AgCa [Cmcm], (100) slab, 4.1 Å thick layer by PBE+D3(BJ) → E_surf 0.9 J/m²
AlGaB2N4 [P3m1], (11-20) slab, 7.2 Å thick layer by PBE (remark: doubtful: it includes the strain energy of another functional's geometry) → E_surf 0.7 J/m²
AlGaN2 [P3m1], (11-20) surface, 6.3 Å film by PET-MAD-S 1.6 (machine-learned potential) → E_surf 2.2 J/m²
silver, (001) slab, 8.0 Å thick layer by r²SCAN (remark: doubtful: it includes the strain energy of another functional's geometry) → E_surf 1.0 J/m²; vs measured: Ag (Fm-3m): mean surface energy = 1.14 J/m² (crystal-vapor)
hexagonal tungsten disilicide [P6222], (0001) slab, 6.6 Å thick layer by PET-MAD-S 1.6 (machine-learned potential) → E_surf 2.0 J/m²
Ni2HfSi2 [I4/mmm], (100) slab, 5.6 Å thick layer by r²SCAN (remark: doubtful: it includes the strain energy of another functional's geometry) → E_surf 2.4 J/m²
FeB-type titanium monosilicide, (001) slab, 7.4 Å thick layer by MACE-MPA-0 (machine-learned potential) → E_surf 2.3 J/m²
EuGe2-type calcium disilicide [P-3m1], (11-20) slab, 7.8 Å thick layer by PBEsol → E_surf 0.9 J/m²
clausthalite (lead selenide), (001) slab, 12.2 Å thick layer by PBE (remark: doubtful: it includes the strain energy of another functional's geometry) → E_surf 0.2 J/m²
nickel(III) oxide [R-3c], (0001) slab, 4.4 Å thick layer by SevenNet-0 (machine-learned potential) → E_surf 0.7 J/m²
wurtzite gallium phosphide, (11-20) slab, 7.7 Å thick layer by rSCAN (remark: doubtful: it includes the strain energy of another functional's geometry) → E_surf 0.8 J/m²; vs measured: GaP (F-43m): surface energy = 2.6 J/m² (single crystal, (100) face, indentation bend fracture)
CrTaHfN3 [Imm2], (010) slab, 8.7 Å thick layer by PET-OMat-S (machine-learned potential) → E_surf 1.3 J/m²
YTaO4 [P21/c], (010) surface, 9.9 Å film by PBE → E_surf 0.9 J/m²
copper metavanadate [P-1], (100) slab, 13.8 Å thick layer by PBEsol → E_surf 0.5 J/m²
hexagonal zinc metatitanate, (0001) slab, 14.1 Å thick layer by SevenNet-l3i5 (machine-learned potential) → E_surf 0.5 J/m²
WVN2 [P-6m2], (11-20) slab, 5.7 Å thick layer by PBE → E_surf 2.5 J/m²
Zr2SnSiO8 [I-4m2], (100) surface, 3.4 Å film by rigid-ion Morse (force field) → E_surf 1.7 J/m²
ordered Hf0.5Zr0.5N [I41/amd], (001) slab, 9.0 Å thick layer by vdW-DF-cx (remark: doubtful: it includes the strain energy of another functional's geometry) → E_surf 2.0 J/m²
distrontium cuprate [Immm], (001) slab, 6.3 Å thick layer by PBEsol+D3(BJ) (remark: doubtful: it includes the strain energy of another functional's geometry) → E_surf 1.0 J/m²
SnCdSb2 [R3m], (11-20) slab, 6.9 Å thick layer by PBE (remark: doubtful: it includes the strain energy of another functional's geometry) → E_surf 0.3 J/m²
MnSeO3 [Pnma], (100) surface, 9.0 Å film by PBEsol (remark: not the ground state) → E_surf 0.5 J/m²
marcasite-type ruthenium diantimonide, (010) slab, 6.7 Å thick layer by PET-MAD-S 1.6 (machine-learned potential) → E_surf 1.2 J/m²
ZnGePAs [R3m], (11-20) slab, 6.0 Å thick layer by WC (remark: doubtful: it includes the strain energy of another functional's geometry) → E_surf 0.7 J/m²
wurtzite cadmium selenide, (11-20) slab, 6.5 Å thick layer by PBEsol → E_surf 0.3 J/m²
phenacite-type germanium nitride, (0001) slab, 6.2 Å thick layer by PBE+D3 (remark: doubtful: it includes the strain energy of another functional's geometry) → E_surf 2.0 J/m²
CoCuSi2 [Pmn21], (100) surface, 3.4 Å film by LDA (remark: doubtful: it includes the strain energy of another functional's geometry) → E_surf 1.9 J/m²
B1 scandium antimonide, (001) slab, 14.7 Å thick layer by PW91 (remark: doubtful: it includes the strain energy of another functional's geometry) → E_surf 0.5 J/m²
ordered Zr0.5Ti0.5O2 [I41/a], (001) slab, 10.4 Å thick layer by PBE (remark: doubtful: it includes the strain energy of another functional's geometry) → E_surf 0.7 J/m²
WTaN2 [P-6m2], (11-20) slab, 5.8 Å thick layer by r²SCAN (remark: doubtful: it includes the strain energy of another functional's geometry) → E_surf 2.4 J/m²
zinc-blende GaN [F-43m], (110) surface, 9.6 Å film by vdW-DF (remark: doubtful: it includes the strain energy of another functional's geometry) → E_surf 1.8 J/m²
Cu3AgCo [Imm2], (010) slab, 5.5 Å thick layer by PET-OMat-S (machine-learned potential) → E_surf 1.5 J/m²
Pt4GeSi [C2/m], (100) surface, 10.0 Å film by r²SCAN+SOC (remark: doubtful: it includes the strain energy of another functional's geometry) → E_surf 1.3 J/m²